{"compound": "SrRhGa", "space_group": "P4/nmm", "method": "HISS", "density of states within about 0.2 eV of the Fermi level [states/eV per atom]": 0.149}
{"compound": "InAu2Sb", "space_group": "R-3m", "system": "(11-20) surface, 4.2 Å film", "method": "HSE", "remark": "doubtful", "density of states within about 0.2 eV of the Fermi level [states/eV per atom]": 0.216}
{"compound": "VSnS4", "space_group": "Pmn21", "system": "2D sheet, number of layers: 1", "method": "LDA", "density of states within about 0.2 eV of the Fermi level [states/eV per atom]": 0.420, "spin polarisation near the Fermi level [%]": 70.96, "largest spin moment on one atom [μB]": 0.968}
{"compound": "(11-20) CaVGe3 surface", "space_group": "P63/mmc", "system": "6.1-Å-thick slab", "method": "HSE", "density of states within about 0.2 eV of the Fermi level [states/eV per atom]": 0.500}
{"compound": "Hf4ZrS8Te2", "space_group": "C2/m", "system": "sheet, 2 layers", "method": "rVV10", "density of states within about 0.2 eV of the Fermi level [states/eV per atom]": 0.155}
{"compound": "(010) Ag2AsS3 surface", "space_group": "Imm2", "system": "11.4-Å-thick slab", "method": "GGA-PBEsol", "density of states within about 0.2 eV of the Fermi level [states/eV per atom]": 0.351}
{"compound": "(100) NbW2 surface", "space_group": "Cmmm", "system": "9.5-Å-thick slab", "method": "HISS", "density of states within about 0.2 eV of the Fermi level [states/eV per atom]": 0.668}
{"compound": "(10-10) Sc2HfZn6 surface", "space_group": "P6/mmm", "system": "6.4-Å-thick slab", "method": "r²SCAN", "density of states within about 0.2 eV of the Fermi level [states/eV per atom]": 0.982}